crystal	space group	case	functional	volume [Å³ per atom]
Be5Fe	F-43m	+1.5% uniaxial strain along [001]	PBEsol	8.2
Fe4Pt3Pd	Pmmm	-	MACE-MPA-0 (machine-learned potential)	14.1
Pb4CdS5	R-3m	-	PET-MAD-S 1.6 (machine-learned potential)	25.3
InGaS3	P61	-1% biaxial strain in the (0001) plane	PET-OMAD-S (machine-learned potential)	23.0
indium(I) oxide (In2O)	P-3m1	-	r2SCAN	20.5
FeV3P4	Pm	-	PET-OMat-S (machine-learned potential)	13.0
NbW7	P4/mmm	+3.6% uniaxial strain along [110]	r2SCAN+SOC	16.4
TaFeNi2	P4/mmm	-	BLYP	12.8